- RbRhS₂ (rubidium rhodium sulfide) in R-3m, no. 166: DFT (PBEsol) ΔHf -0.80 eV atom⁻¹
- AsGaCl₆ in R-3, no. 148: DFT (PBEsol) ΔHf -0.84 eV atom⁻¹
- HfMoVS6 in P312: r2SCAN+D3(BJ) ΔHf -1.18 eV atom⁻¹
- MgAl₂O₄ (magnesium aluminum oxide) in Cmce, no. 64: HSE06 hybrid DFT ΔHf -3.01 eV atom⁻¹; vs lab value: MgAl2O4 (spinel, Fd-3m): formation enthalpy -2299.9 kJ/mol
- CuScSe₂ (copper scandium selenide) in P3m1, no. 156: RPA@r2SCAN (remark: doubtful: it includes the strain energy of another functional's geometry) ΔHf -1.28 eV atom⁻¹
- ordered In₀.₅Sc₀.₅N in P3m1, no. 156: DFT-LDA (remark: doubtful: it includes the strain energy of another functional's geometry) ΔHf -1.29 eV atom⁻¹
- Ti₂SiWC₄ in P3m1, no. 156: HSE06 hybrid DFT ΔHf -0.03 eV atom⁻¹
- MnFe₂MgN (manganese iron magnesium nitride) in P4/mmm, no. 123: r2SCAN meta-GGA (remark: doubtful: it relaxed to a cell whose proportions differ from the given one's by over 8%) ΔHf -0.12 eV atom⁻¹